formula, case, method, remark, result
Ru(Me-amd)2(CO)2 adsorbed on Ru(10-15) precovered with 5.9 CO per nm², "1.69 nm² cell, Me-amd: N,N'-dimethylacetamidinate", rev-vdW-DF2, -, net Bader charge on the adsorbate -0.65 e; work function change on adsorption -1.57 eV; highest harmonic wavenumber of the adsorbate 3078 cm-1
"m-HfO2 (001) slab in vacuum (P21/c, 8 cation layers)", adsorbate density 2 H2O/26 Å² on each face, one-shot HSE06 on r2SCAN+rVV10 orbitals and geometries, not checked against measurements; sensitive to the arrangement of H; the k-mesh can miss a band edge, ionisation energy (mean of both faces) 7.06 eV; electron affinity (mean of both faces) 1.25 eV; calculated band gap (counting any surface states) 5.82 eV